MACE-MPA-0 (machine-learned potential) run on K₂TlPO₄ (Imm2) finished: ΔE_f = -2.1 eV per atom
PET-OMat-S (machine-learned potential) run on TaWNiCu (Pmmm) finished: ΔE_f = 0.1 eV per atom
PBEsol run on Cs₂VF₄ (I4/mmm) finished: ΔE_f = -2.6 eV per atom
TM run on CaHfF₆ (Fm3̄m) finished: ΔE_f = -3.9 eV per atom
HSE06 run on SnGe₅Si₂ (R3m) finished: ΔE_f = 0.1 eV per atom
rVV10 run on Si2STe3 (Cm) finished: ΔE_f = -0.1 eV per atom
SOGGA run on Hf4RuCo (I422) finished: ΔE_f = -0.3 eV per atom
OFR2 run on Ru₂NiAl₃ (P4/mmm) finished: ΔE_f = -0.7 eV per atom
r2SCAN run on WMoIrCu (Pmmm) finished: ΔE_f = 0.1 eV per atom
PBEsol run on CsRb3Co2O4 (Amm2) finished: ΔE_f = -1.1 eV per atom
r2SCAN+SOC run on ScLiGaAl (Pmmm) finished: ΔE_f = -0.4 eV per atom
r2SCAN run on Zr₃NbGa₂N₂ (P3m1) finished: ΔE_f = -1.1 eV per atom
LDA run on BaSrN₂Cl (P1̄) (remark: doubtful: it includes the strain energy of another functional's geometry) finished: ΔE_f = -1.5 eV per atom
r2SCAN run on SrPdZnGa2 (I-4m2) finished: ΔE_f = -0.6 eV per atom
r2SCAN+rVV10 run on Ga₇P₅As₂ (R3m) (remark: doubtful: it includes the strain energy of another functional's geometry) finished: ΔE_f = -0.5 eV per atom
SevenNet-0 (machine-learned potential) run on MgZn5SSe5 (Cm) finished: ΔE_f = -0.7 eV per atom
LDA run on CdFeSn (P4/nmm) (remark: doubtful: it includes the strain energy of another functional's geometry) finished: ΔE_f = 0.3 eV per atom
PBEsol run on BaCuTe₂ (I4̄m2) finished: ΔE_f = -0.9 eV per atom
PBEsol run on Cd₆TeSe₅ (P31m) finished: ΔE_f = -0.5 eV per atom
PBEsol run on MoNb₂N₃ (Cm) finished: ΔE_f = -1.1 eV per atom
PBEsol run on Sr₂FeAuP₂ (P6̄m2) (remark: not the ground state) finished: ΔE_f = -0.7 eV per atom
PBEsol run on Sn4SSe2Te (P2/m) finished: ΔE_f = -0.4 eV per atom
PET-OMat-S (machine-learned potential) run on SrLaRh2N2 (P-4m2) finished: ΔE_f = -0.8 eV per atom
HSE06 run on Hf3NbAl2C2 (P3m1) finished: ΔE_f = -0.8 eV per atom